First-principles data

Formula	Space group	Functional	Result	observed
ZrTi2As2	Pnma	r2SCAN meta-GGA	ΔH_f -1.08 eV per atom	-
LiPaO3 (lithium protactinium oxide)	P6_3/mmc	r2SCAN meta-GGA	ΔH_f -3.37 eV per atom	-
K2MnBH6	P-3m1	r2SCAN meta-GGA	total magnetic moment per atom 0.00 μB per atom	-
intermetallic Zr3Co	Cmcm	r2SCAN meta-GGA	total magnetic moment per atom 0.00 μB per atom	-
Sb2O3	Ama2	GGA-PBE	ΔH_f -1.28 eV per atom	Sb4O6 (senarmontite, cubic, Fd-3m): formation enthalpy -336.8 kcal/mol (298 K)
CeBeN2	Cmcm	r2SCAN meta-GGA	modulus of rigidity 91 GPa; modulus of elasticity 235 GPa	-
La2CuO4 (lanthanum copper oxide)	P4/nmm	r2SCAN meta-GGA	largest atom-resolved magnetic moment 0.50 μB; magnetization 0.00 T; energy of the lowest non-ferromagnetic order relative to the ferromagnetic state -81 meV per magnetic atom	La2CuO4 (Cmce): ordered moment 0.5 μB (for Cu, approximate)
MgH2 (magnesium hydride)	I4_1/amd	HSE06 hybrid DFT	theoretical smallest direct gap 5.79 eV	-
Na5Rh2RuO8 (sodium rhodium ruthenium oxide)	C2/m	r2SCAN meta-GGA	ΔH_f -1.43 eV per atom	-
intermetallic TiTaNb	Fmm2	r2SCAN meta-GGA	total magnetic moment per atom 0.00 μB per atom	-
KCuSe (potassium copper selenide)	R-3c	HSE06 hybrid DFT	theoretical band gap E_g 2.83 eV	-
Li2CaGeO4	I-42m	r2SCAN meta-GGA	total magnetic moment per atom 0.00 μB per atom	-
CsSnS3 (cesium tin sulfide)	P-1	the RPA on formation and cohesion (on PBEsol's orbitals)	RPA atomization energy per atom 3.22 eV per atom	-
Na2Te7 (sodium telluride)	R-3	r²SCAN+rVV10	ΔH_f -0.26 eV per atom	-
NaMn4AsSe3	P4mm	r²SCAN+rVV10	total magnetic moment per atom 0.00 μB per atom	-
intermetallic YPt5Bi	R-3m	r2SCAN meta-GGA	crystallographic density D_x 16.08 g cm⁻³; E_compound − E_competing phases 103 meV/atom; cohesive energy per atom 5.57 eV per atom; N(E_F) 0.57 per eV per atom	-
CaCd2S3 (calcium cadmium sulfide)	P-3m1	r²SCAN+rVV10	incompressibility 77 GPa	-
LiSnBr3 (lithium tin bromide)	R-3c	r²SCAN+rVV10	total magnetic moment per atom 0.00 μB per atom	-
Tl2Zr(BO3)2	P6_3	r²SCAN+rVV10	ΔH_f -2.47 eV per atom	-
Be3Al2C3 (beryllium aluminum carbide)	P6_3mc	GGA-PBE	ΔH_f -0.12 eV per atom	-
InTaF6 (indium tantalum fluoride)	Fm-3m	HSE06 hybrid DFT	theoretical band gap E_g 5.26 eV	-
Ag2Cu2O3 (silver copper oxide)	I4_1/amd	r2SCAN meta-GGA	crystallographic density D_x 7.03 g cm⁻³; E_compound − E_competing phases 4 meV/atom; cohesive energy per atom 3.66 eV per atom	-
KBaGaTe5 (potassium barium gallium telluride)	I4/mcm	HSE06 hybrid DFT	theoretical smallest direct gap 0.89 eV	-
V2O5	Cmcm	r²SCAN+rVV10	crystallographic density D_x 3.09 g cm⁻³; cohesive energy per atom 5.89 eV per atom	V2O5 (orthorhombic, Pmmn): density 3.36 g/cm³, cohesive energy 3802 kJ/mol (atomization energy at 0 K)